Computed values

crystal	symmetry	method	γ_surf [J m-2]
InZnON (010) surface	Pca2₁, #29	r2SCAN+rVV10	1.10